DFT results

Calculations on a free-standing 3.11 nm thick (111) film of Ir (iridium) (Fm-3m, no. 225) (decomposed using atomic-sphere projections, conduction along [10-1] at 300 K, film of 14 atomic planes) with DFT-r2SCAN yield a share of the ballistic conductance carried by surface states (over 75% of their weight within 5 Å of the surface) of 3 %.